Compound; Space group; System; experiment; Theory; Work function [eV]
Sc2Pd3Ga; P-3m1; (0001) surface; -; r²SCAN; 4.59
Sc5Ga2O2; Imma; (010) surface; -; r²SCAN; 3.12
SmCuSb2; P4/nmm; (101) surface; -; PBEsol; 4.45
ZrNiIr; Imma; (013) surface, no spin; -; r²SCAN; 4.27
trigonal Zr6Tc5Au; P-3m1, No. 164; (0001)-oriented surface; -; r²SCAN; 3.89
tetragonal MgPd8; I4/mmm, No. 139; (110)-oriented surface; -; r²SCAN; 4.96
trigonal SnTe2; P-3m1, No. 164; (10-13)-oriented surface; -; r2SCAN+rVV10; 5.23
monoclinic NiPtSi2; P21/m, No. 11; (11-1)-oriented surface, no spin; -; r²SCAN; 4.90
BaLaRh4; F-43m; (100) surface; -; r²SCAN; 2.36
hexagonal Mn3Ir; P63/mmc, No. 194; (10-13)-oriented surface; -; r²SCAN; 4.21
Zr6FeGa2; P-62m; (10-10) surface; -; r²SCAN; 3.74
Tb; P63/mmc; (21-30) surface; Tb (hcp, P63/mmc): work function = 3.09 eV (photoelectric); r2SCAN+rVV10; 3.11